Computed values

N12 gives Ag7Al3 (0 0 1) (P-1, triclinic) (slab thickness = 14.0 Å) a density of states within about 0.2 eV of the Fermi level of 0.340 states/eV per atom.
r²SCAN gives ordered HfSb0.25As0.5P0.25 (P-6m2, hexagonal) a density of states within about 0.2 eV of the Fermi level of 0.244 states/eV per atom.
r²SCAN predicts that Ta4Cr (1 0 0) (I4/m, tetragonal) (slab thickness = 10.8 Å) has a density of states within about 0.2 eV of the Fermi level of 1.050 states/eV per atom.
HSE06 gives ordered InP0.5Sb0.5 (0 1 0) (P21/m, monoclinic) (slab thickness = 5.5 Å) a density of states within about 0.2 eV of the Fermi level of 0.386 states/eV per atom.
HSE06 predicts that the (10-10) surface of MgPdGa (P-62m) (14.9 Å film) has a density of states within about 0.2 eV of the Fermi level of 0.279 states/eV per atom.
PBEsol gives the (100) surface of La4Cu2O (I4/mmm) (4.9 Å film) a density of states within about 0.2 eV of the Fermi level of 1.197 states/eV per atom.
r²SCAN+SOC gives ZrTi4Ir (0 1 0) (C2/m, monoclinic) (slab thickness = 9.0 Å) a density of states within about 0.2 eV of the Fermi level of 1.162 states/eV per atom.
PBEsol gives CoGaGe (1 0 0) (P4/nmm, tetragonal) (slab thickness = 7.8 Å) a density of states within about 0.2 eV of the Fermi level of 0.610 states/eV per atom and a largest spin moment on one atom of 0.000 μB.
r²SCAN predicts that the (110) surface of Pt4AuCu (P4/mmm) (7.8 Å film) has a density of states within about 0.2 eV of the Fermi level of 1.048 states/eV per atom.
PBEsol predicts that Zr2Te (1 0 0) (C2/m, monoclinic) (slab thickness = 15.2 Å) has a density of states within about 0.2 eV of the Fermi level of 0.988 states/eV per atom.
PBEsol predicts that SrPdAgAs2 (1 0 0) (P4/nmm, tetragonal) (slab thickness = 6.6 Å) has a density of states within about 0.2 eV of the Fermi level of 0.700 states/eV per atom.
SG4 gives Ce2Ru2Al (Cmce) a density of states within about 0.2 eV of the Fermi level of 1.553 states/eV per atom.
PBEsol gives Ta8Ni (1 0 0) (I4/mmm, tetragonal) (slab thickness = 9.5 Å) a density of states within about 0.2 eV of the Fermi level of 1.123 states/eV per atom.
HSE06 gives FeCr2S4 (C2/m, monoclinic) a density of states within about 0.2 eV of the Fermi level of 0.222 states/eV per atom.
HSE06 gives Y3Te2S2 (0 0 1) (C2/m, monoclinic) (slab thickness = 14.4 Å) a density of states within about 0.2 eV of the Fermi level of 0.226 states/eV per atom.
r²SCAN predicts that a thin film exposing the (11-20) face of Ti2SnN (around 8 Å in thickness, indices relative to the ordered structure's axes) has a density of states within about 0.2 eV of the Fermi level of 0.579 states/eV per atom.
r²SCAN predicts that the (100) surface of Y4NbN5 (I4) (11.2 Å film) has a density of states within about 0.2 eV of the Fermi level of 0.270 states/eV per atom.
PBEsol predicts that Ta3Mo (1 1 0) (Imma, orthorhombic) (slab thickness = 7.9 Å) has a density of states within about 0.2 eV of the Fermi level of 1.099 states/eV per atom.
TM predicts that TiW2NbO8 (0 1 0) (Imm2, orthorhombic) (slab thickness = 3.4 Å) (remark: doubtful) has a density of states within about 0.2 eV of the Fermi level of 0.481 states/eV per atom.
OFR2 predicts that Ru5Pt (11-20) (P-6m2, hexagonal) (slab thickness = 8.1 Å) has a density of states within about 0.2 eV of the Fermi level of 1.396 states/eV per atom.
PBEsol gives the (11-20) surface of Mg4Ag3Sn (R-3m) (11.8 Å film) a density of states within about 0.2 eV of the Fermi level of 0.369 states/eV per atom.
LDA gives Sc3AuGa2 (1 1 0) (P4/mmm, tetragonal) (slab thickness = 7.2 Å) (remark: doubtful) a density of states within about 0.2 eV of the Fermi level of 0.957 states/eV per atom.
HSE06+D3(BJ) predicts that a two-dimensional crystal of HfTa2SnSe8 (P2/m, monoclinic) (layer count 1) has a density of states within about 0.2 eV of the Fermi level of 0.190 states/eV per atom.
HLE17 predicts that MoVC2 (10-10) (P-3m1, trigonal) (slab thickness = 5.0 Å) has a density of states within about 0.2 eV of the Fermi level of 0.519 states/eV per atom.
PBEsol gives a thin film exposing the (10-10) face of Mg3RhCu2In3 (thickness ≈ 13 Å, indices referred to the ordered cell, Cd substituted for the outermost In) a density of states within about 0.2 eV of the Fermi level of 0.434 states/eV per atom.
r²SCAN gives Fe5Co2Pt2Ni (1 1 0) (P4mm, tetragonal) (slab thickness = 3.8 Å) a density of states within about 0.2 eV of the Fermi level of 0.743 states/eV per atom, a spin polarisation near the Fermi level of -54.33 % and a largest spin moment on one atom of 3.437 μB.
HSE06 gives the (110) surface of La2NiGa6 (Fm-3m) (6.2 Å film) a density of states within about 0.2 eV of the Fermi level of 0.466 states/eV per atom.
LDA gives the (10-10) surface of ZrTiSn (P-62m) (6.4 Å film) a density of states within about 0.2 eV of the Fermi level of 1.807 states/eV per atom.
LDA gives Ni3CuAl2 (P4/mmm, tetragonal) a density of states within about 0.2 eV of the Fermi level of 0.502 states/eV per atom.
r²SCAN predicts that the (11-20) surface of Sc3HfPd4 (R-3m) (9.3 Å film) has a density of states within about 0.2 eV of the Fermi level of 0.713 states/eV per atom.
MS0 predicts that a sheet of Cu2MoCl6 (R3) (2 layers) has a density of states within about 0.2 eV of the Fermi level of 0.496 states/eV per atom, a spin polarisation near the Fermi level of 99.92 % and a largest spin moment on one atom of 2.007 μB.
WC predicts that the (311) surface of Sc3Ga (Pm-3m) (7.8 Å film) has a density of states within about 0.2 eV of the Fermi level of 1.580 states/eV per atom.